Computed values

Y2Ag2MgGa2 [P1], ordered, space group P1 | DFT-HSE06 | density of states within about 0.4 eV of the Fermi level 0.471 states/eV per atom
RbKCuAs [P21/m] | DFT-PBEsol | energy of formation -0.30 eV/atom
CaYIr2Ga [Imm2] | MACE-MPA-0 (machine-learned potential) | shear modulus (Hill average) 41.44 GPa | Young's modulus (Hill average) 109.9 GPa | Poisson's ratio (Hill average) 0.326 | longitudinal speed of sound in a polycrystal 4.125 km/s | transverse speed of sound in a polycrystal 2.095 km/s | elastic Debye temperature 255.4 K
In3Al3As2Sb4 [P3m1] | DFT-r2SCAN | shear modulus (Hill average) 28.08 GPa | Young's modulus (Hill average) 71.73 GPa | elastic constant C11 93.96 GPa | elastic constant C12 38.82 GPa | elastic constant C13 26.33 GPa | elastic constant C33 112.1 GPa